Calculated properties

Ba3SSe2 (space group Immm), applied [001]–[100] shear of +3%
functional: DFT-HSE06
theoretical E_gap: 2.9 eV

Zr3S2Se4 (space group P3m1)
functional: r²SCAN+D3(BJ)
ΔEf: -1.7 eV per atom

SrPbCuO2F2 (space group Cmcm)
functional: DFT-HSE06
ΔEf: -2.0 eV per atom

BaCaMnO4 (space group I4mm), +0.5% uniaxial strain along [001]
functional: r²SCAN+rVV10
magnetic moment per atom: 0.0 Bohr magnetons per atom

Na2CdSiSeS3 (space group Cmm2)
functional: DFT-PBEsol
electron effective mass m*: 0.25 m0

Ta5Al (space group C2/m)
functional: DFT-r2SCAN
theoretical E_gap: 0.0 eV

Hf-Zr-Ru-Rh compound Hf2Zr2RuRh3 (space group P1)
functional: r²SCAN+SOC
remark: doubtful: it includes the strain energy of another functional's geometry
ΔE relative to the Amm2 ordered structure (40% unlike pairs): 29.73 meV atom⁻¹

Y7Ni2TeSe (space group Imm2), -1% [001] uniaxial strain
functional: SOGGA
remark: doubtful: the average over energy may be far from the value at the Fermi level itself, and can even change the other way
DOS within ~0.4 eV of EF: 0.938 states/eV per atom